Simulation summary

Calculations on Mg3MnO4 (magnesium manganese oxide) (Cmmm) (start: HSE06) with spin-polarised G₀W₀@HSE06 (with r²SCAN+U's spin-orbit coupling added) yield a HSE06+G0W0 band gap with spin-orbit coupling of 5.23 eV, a conduction band edge spin splitting (HSE06+G0W0 with SOC) of 0.00 eV and an energy of the lowest unoccupied d state above the CBM (G0W0 on HSE06, with SOC) of 2.04 eV.